r2SCAN predicts that Zr₂B₃ in Cmcm has a net magnetization of 0.00 μB per atom.
r2SCAN+rVV10 predicts that CsAgIn2Te4 in P3121 has a cell volume per atom of 36.3 Å^3/atom.